Computed values

* Pb2SSe in Pmmm, Sb substituting for Se (site 2 of 2), 1 in 6: HSE06 energy of substitution 2.13 eV